Calculated properties

| Formula | Space group | System | Method | Remark | Result | experimental value |
|---|---|---|---|---|---|---|
| Sc5AlN6 | P2/m | Cd substituting for Sc (site 2 of 3), 1 in 10 | LAK | - | theoretical largest gap near EF 1.196 eV; theoretical HOMO-LUMO energy gap ΔEHL 0.000 eV | - |
| In2SbBi | No. 160 | - | DFT (PBE) | - | volume per atom 38.4 Å³ per atom | - |
| C11b NbSi2 | - | (001) slab, 8.2 Å film | DFT (r2SCAN) | - | DOS near EF (about ±0.2 eV) 0.341 states/eV per atom | - |
| delta-TiN | - | - | WC | doubtful: it includes the strain energy of another functional's geometry | ΔHf -1.94 eV/atom | formation enthalpy = -1.73 eV/atom (298 K) |
| La2FeAlO6 (lanthanum iron aluminum oxide) | No. 148 | - | DFT (PBE) | not the ground state | length of lattice vector a 5.537 Å; c 13.37 Å; crystallographic density Dx 6.410 g/cm3; average nearest-neighbor distance 2.036 Å; minimum distance between any two atoms 1.924 Å | - |
| HfSiO4 | I41/amd | (110) surface, 9.4 Å film | HSE06@PBE | - | theoretical VBM–CBM gap 6.20 eV | bulk HfSiO4 (amorphous): band gap = 6.0 eV |
| HfSnO4 (hafnium tin oxide) | No. 141 | substitutional vanadium impurity at the hafnium site, 1 in 4 | DFT (PBE) | - | length of lattice vector a 6.769 Å; c 6.840 Å; avg. dopant–NN distance (8 neighbors) 2.204 Å; volumetric strain based on volume per atom -2.342 % | - |
| WTeSe | No. 12 | 2D sheet, 2 layers | PBE+D3(BJ) | - | conduction-band effective mass 0.49 m₀ | - |
| LiCaAlF6 (lithium calcium aluminum fluoride) | No. 149 | (11-20) slab, 10.0 Å film | PBE0@PBE | - | E_vac − E_CBM 1.46 eV | - |
| scheelite-type HfGeO4 | - | (001) slab, 10.6 Å film | DFT (PBEsol) | - | E_vac − E_CBM 4.03 eV | - |
| Mn2Fe3 | - | (100) film, about 10 Å thick ({211} on the underlying cubic axes), with Cr for the outermost Mn | DFT-LDA | doubtful | work function Φ 4.54 eV | - |
| Mg2GeSiO6 | No. 146 | neutral oxygen-site vacancy (VO) (site 1 of 2), 40-atom cell, from the pure elements | DFT (PBEsol) | - | formation enthalpy 5.16 eV | - |
| ordered W0.5Mo0.5Si2 | No. 65 | (100) slab, 9.1 Å film | DFT (r2SCAN) | doubtful: it includes the strain energy of another functional's geometry | surface energy γ 2.33 J/m2 | - |
| Sn2S2SeTe | P3m1 | In substituting for Sn (next to 3 S and 3 Se), 1 in 8 | r²SCAN+rVV10 | - | DOS near EF (about ±0.4 eV) 0.226 states/eV per atom | - |
| In4Ga3P6As | No. 8 | neutral indium-site vacancy (VIn) (site 2 of 4), 28-atom cell, from the pure elements | PET-OMAD-S (machine-learned potential) | - | formation enthalpy 4.03 eV | - |
| monoclinic InGaO3 | No. 12 | (100) slab, 19.0 Å film | SCAN | - | IP 7.02 eV | - |